Simulation summary

[HSE06 ΔSCF] nitrided SiO2 on the polar faces of 4H-SiC, Si atom (bonded to 3 O at 1.61 to 1.66 Å and 1 Si at 2.48 Å; 1.3 Å from the defect's centre; 4.0 Å into the amorphous SiO2 from the interface at the C face (000-1) of 4H-SiC) at an O vacancy (charge 0; 4.3 Å into the amorphous SiO2 from the interface at the C face (000-1) of 4H-SiC) in a stack (remark: atoms' shifts narrowly missed their lab check; one small model of the interface; the frozen core made Si's shifts 12% too large in test molecules): core-level Si 2p binding-energy shift (relative to the same atom without the defect) = -0.59 eV
[HSE06 ΔSCF] SiO2/Si(001) under 1.5% biaxial tension, Si atom (bonded to 3 Si at 2.37 to 2.48 Å; 2.1 Å from the defect's centre; 8.6 Å into the Si from the interface) at a Si vacancy (charge +1; spin moment 1 μB; 7.6 Å into the Si from the interface) in a stack (remark: atoms' shifts narrowly missed their lab check; one small model of the interface; the mean of any spin-split line; the frozen core made Si's shifts 12% too large in test molecules): core-level Si 2p binding-energy shift (relative to the mean line inside the Si without the defect) = 0.55 eV